First-principles data

Q: What does r2SCAN meta-GGA give for Sr₂MgRh₄Bi₃ intermetallic (P4̄m2)?
A: The dNN(Rh–Bi) is 2.68 Å, the dNN(Mg–Rh) is 2.70 Å and the dNN(Sr–Rh) is 3.44 Å.

Q: What does r2SCAN+U give for NaMgNpBr6 (P-31c)?
A: The dNN(Mg–Br) is 2.69 Å, the dNN(Np–Br) is 2.91 Å and the dNN(Na–Br) is 3.03 Å.

Task: estimate the r2SCAN meta-GGA result for RhZr₃S₆ (rhodium zirconium sulfide) (R3̄).
Answer: dNN(Rh–S) 2.47 Å and dNN(Zr–S) 2.55 Å

Q: What does r2SCAN+rVV10 give for Na₃P₃O₉·6H₂O (P1̄)?
A: The dNN(H–O) is 0.97 Å, the dNN(P–O) is 1.47 Å and the dNN(Na–O) is 2.29 Å.

Q: What does r2SCAN meta-GGA give for RbLiZrS3 (Cmcm)?
A: The dNN(Li–S) is 2.32 Å, the dNN(Zr–S) is 2.59 Å and the dNN(Rb–S) is 3.34 Å.

Q: What does r2SCAN meta-GGA give for NbVRhPt intermetallic (Pmmm)?
A: The dNN(Nb–Rh) is 2.75 Å and the dNN(V–Pt) is 2.75 Å.

Task: estimate the r2SCAN meta-GGA result for BaRhAl₆ intermetallic (P4/mmm).
Answer: dNN(Rh–Al) 2.57 Å, shortest Al–Al distance 2.67 Å and dNN(Ba–Al) 3.36 Å

Q: What does r2SCAN+rVV10 give for La₂RhAgBi₄ intermetallic (P4̄m2)?
A: The dNN(Ag–Bi) is 2.81 Å, the dNN(Rh–Bi) is 2.81 Å, the shortest Bi–Bi distance is 3.30 Å and the dNN(La–Rh) is 3.35 Å.

Q: What does r2SCAN+U+rVV10 give for CsFeInCl6 (C2)?
A: The dNN(Fe–Cl) is 2.47 Å, the dNN(In–Cl) is 2.52 Å and the dNN(Cs–Cl) is 3.42 Å.

Q: What does r2SCAN+rVV10 give for NaScPuBr₆ (sodium scandium plutonium bromide) (P3̄1c)?
A: The dNN(Sc–Br) is 2.68 Å, the dNN(Pu–Br) is 2.94 Å and the dNN(Na–Br) is 2.95 Å.

Q: What does r2SCAN meta-GGA give for YPdBi (P63mc)?
A: The dNN(Pd–Bi) is 2.84 Å and the dNN(Y–Pd) is 2.93 Å.

Q: What does r2SCAN+rVV10 give for C16H12BClN2 (P21)?
A: The dNN(H–N) is 1.01 Å, the dNN(C–H) is 1.08 Å, the shortest C–C distance is 1.38 Å, the dNN(C–N) is 1.38 Å, the dNN(B–N) is 1.42 Å and the dNN(C–Cl) is 1.74 Å.

Task: estimate the r2SCAN+rVV10 result for TaNbSe₄ (tantalum niobium selenide) (C2/m).
Answer: dNN(Ta–Se) 2.59 Å and dNN(Nb–Se) 2.60 Å

Q: What does r2SCAN meta-GGA give for Hf₂FeRu intermetallic (P4/mmm)?
A: The dNN(Hf–Fe) is 2.74 Å and the dNN(Hf–Ru) is 2.79 Å.

Q: What does r2SCAN meta-GGA give for Zr₆NiC₄ (zirconium nickel carbide) (Cmcm)?
A: The dNN(Zr–C) is 2.26 Å and the dNN(Zr–Ni) is 2.53 Å.

Q: What does r2SCAN meta-GGA give for Sc₄IrCu₃ intermetallic (R3̄m)?
A: The dNN(Sc–Cu) is 2.77 Å and the dNN(Sc–Ir) is 2.77 Å.

Q: What does r2SCAN meta-GGA give for Mg₄NiPt₂ intermetallic (R3̄m)?
A: The dNN(Mg–Pt) is 2.62 Å and the dNN(Mg–Ni) is 2.69 Å.

Q: What does r2SCAN meta-GGA give for AgAl5 (P-1)?
A: The shortest Al–Al distance is 2.79 Å and the dNN(Ag–Al) is 2.83 Å.

Task: estimate the r2SCAN meta-GGA result for Sr₂FeCuSn₄ intermetallic (Amm2).
Answer: dNN(Cu–Sn) 2.56 Å, dNN(Fe–Sn) 2.60 Å, dNN(Sr–Sn) 3.47 Å and dNN(Sr–Cu) 3.50 Å

Q: What does r2SCAN meta-GGA give for CaMgGe2O6 (C2/c)?
A: The dNN(Ge–O) is 1.70 Å, the dNN(Mg–O) is 1.98 Å and the dNN(Ca–O) is 2.25 Å.

Task: estimate the r2SCAN meta-GGA result for Sr₂Pd₆Sb₃ (strontium palladium antimonide) (P6̄2m).
Answer: dNN(Pd–Sb) 2.62 Å and dNN(Sr–Pd) 3.24 Å

Task: estimate the r2SCAN meta-GGA result for Ti₄CoAu intermetallic (P4/mmm).
Answer: dNN(Ti–Co) 2.59 Å, shortest Ti–Ti distance 2.81 Å and dNN(Ti–Au) 2.85 Å

Task: estimate the r2SCAN+rVV10 result for Li₂SrHfCl₈ (lithium strontium hafnium chloride) (P1̄).
Answer: dNN(Li–Cl) 2.32 Å, dNN(Hf–Cl) 2.43 Å and dNN(Sr–Cl) 2.83 Å

Task: estimate the r2SCAN meta-GGA result for Mg₅AgAl intermetallic (C2/c).
Answer: shortest Ag–Ag distance 2.76 Å, dNN(Mg–Ag) 2.82 Å and dNN(Mg–Al) 2.90 Å

Task: estimate the r2SCAN meta-GGA result for PbYCuSe₂S (Cmcm).
Answer: dNN(Cu–S) 2.39 Å, dNN(Cu–Se) 2.46 Å, dNN(Y–S) 2.74 Å and dNN(Pb–S) 3.07 Å

Q: What does r2SCAN meta-GGA give for Hf₃Ni₂PdAl₃ intermetallic (P6̄2m)?
A: The dNN(Pd–Al) is 2.52 Å, the dNN(Ni–Al) is 2.59 Å and the dNN(Hf–Ni) is 2.72 Å.

Q: What does r2SCAN+U give for Sr3CoRuO6 (C2/c)?
A: The dNN(Ru–O) is 1.95 Å, the dNN(Co–O) is 2.09 Å and the dNN(Sr–O) is 2.46 Å.

Q: What does r2SCAN meta-GGA give for Ba₃NpTi₂O₉ (barium neptunium titanium oxide) (P3̄m1)?
A: The dNN(Ti–O) is 1.96 Å, the dNN(Np–O) is 2.21 Å and the dNN(Ba–O) is 2.84 Å.

Task: estimate the r2SCAN meta-GGA result for Na₂CeYS₄ (sodium cerium yttrium sulfide) (P2/m).
Answer: dNN(Y–S) 2.76 Å, dNN(Ce–S) 2.84 Å and dNN(Na–S) 2.91 Å

Task: estimate the r2SCAN+U result for NaNiF₄ (sodium nickel fluoride) (P2₁/c).
Answer: dNN(Ni–F) 1.78 Å and dNN(Na–F) 2.21 Å

Q: What does r2SCAN meta-GGA give for La3Co (Cmcm)?
A: The dNN(La–Co) is 2.68 Å.

Task: estimate the r2SCAN+rVV10 result for DySBr (Pmmn).
Answer: dNN(Dy–S) 2.71 Å and dNN(Dy–Br) 2.80 Å